DFT results

r2SCAN gives N on P's site in zinc-blende GaP (F-43m) (charge 0, Td symmetry) an average N–Ga bond length (4 bonds of the defect N, 64-site supercell, single k-point) of 2.069 Å and a total spin moment m<sub>spin</sub> of 0 Bohr magnetons.